Si at the (10-13)[1-210] symmetric tilt grain boundary of hcp Ru, on a Ru site at a distance of 2.3 Å from the grain boundary plane, 1 solute atom per 0.67 nm² of boundary | r2SCAN (remark: this method missed its lab check) | impurity segregation energy with respect to the substitutional position in bulk Ru (negative = attractive) -0.11 eV